Calculated properties

[GGA-PBE] GaAlP2 (P3m1): V/N = 21 Å3/atom